Calculated properties

AgScGeO4 (space group I-4); HSE06; formation enthalpy -2.02 eV/atom
GaAl2As3 (space group #21); PET-OMAD-S (machine-learned potential); formation enthalpy -0.39 eV/atom
Zr2RuN3 (space group #164); PET-OMat-S (machine-learned potential); formation enthalpy -1.09 eV/atom
ScSbS (space group #129); HSE06; formation enthalpy -1.34 eV/atom
SnSSe (space group #11); LDA (remark: doubtful: it includes the strain energy of another functional's geometry); formation enthalpy -0.43 eV/atom
monoclinic ZrO2 (space group #14); HSE06 (remark: doubtful: it includes the strain energy of another functional's geometry); formation enthalpy -3.60 eV/atom; vs lab value: formation enthalpy = -1080 kJ/mol, or -3.73 eV/atom (monoclinic, 298 K)
YNi2Zn (space group #166); PBEsol; formation enthalpy -0.38 eV/atom
Zr6CuSn (space group #200); r²SCAN+D3(BJ)+SOC; formation enthalpy -0.22 eV/atom
Ge3Si6C (space group Cm); PET-MAD-S 1.6 (machine-learned potential); formation enthalpy 0.20 eV/atom
GeSc2Se4 (space group #160); LDA (remark: doubtful: it includes the strain energy of another functional's geometry); formation enthalpy -1.23 eV/atom
Ba2Mg (space group #139); HSE06; formation enthalpy -0.05 eV/atom
InHOSe (space group #11); PBEsol; formation enthalpy -0.96 eV/atom
Hf2W3Pt (space group #166); HSE06; formation enthalpy -0.27 eV/atom
Au3Ag2 (space group #71); rev-vdW-DF2 (remark: doubtful: it includes the strain energy of another functional's geometry); formation enthalpy -0.05 eV/atom
Ir2ZnAl (space group #123); PBEsol; formation enthalpy -0.58 eV/atom
In4NAs2Bi (space group #156); PET-MAD-S 1.6 (machine-learned potential); formation enthalpy -0.01 eV/atom
Hg4S2SeTe (space group #12); PBEsol; formation enthalpy -0.07 eV/atom
Na3Cu2AuC6 (space group #12); HSE06; formation enthalpy 0.26 eV/atom
CsGeSb (space group P3m1); PET-MAD-S 1.6+D3(BJ) (machine-learned potential); formation enthalpy -0.36 eV/atom
CaMg2Se3 (space group #71); PBEsol; formation enthalpy -1.50 eV/atom
AlW2Mo5 (space group #139); HSE06; formation enthalpy -0.02 eV/atom
Mg2SeTe (space group #160); PET-OMAD-S (machine-learned potential); formation enthalpy -1.00 eV/atom
Fr2Se2S (space group #36); rMS-RPBEl (remark: doubtful: it relaxed to a cell whose proportions differ from the given one's by over 8%); formation enthalpy -0.76 eV/atom
InGa2P2Sb (space group Imm2); PBEsol; formation enthalpy -0.19 eV/atom
PdB2O4 (space group C2/c); r2SCAN; formation enthalpy -1.82 eV/atom
MgTl2Te4 (space group #166); LDA (remark: doubtful: it includes the strain energy of another functional's geometry); formation enthalpy -0.23 eV/atom
Ni9Cu2Ag (space group #12); HSE06 (remark: doubtful); formation enthalpy -0.04 eV/atom
MgTi2Zn (space group #99); vdW-DF2; formation enthalpy -0.07 eV/atom
HgAl2SeTe3 (space group #1); r2SCAN; formation enthalpy -0.56 eV/atom
GeSnS2Se2 (space group Pm); rVV10; formation enthalpy -0.26 eV/atom
cubic double perovskite Sr2AlNbO6; WC; formation enthalpy -3.11 eV/atom
In3GaTeSeS2 (space group #6); r²SCAN+D3(BJ) (remark: doubtful: it includes the strain energy of another functional's geometry); formation enthalpy -0.60 eV/atom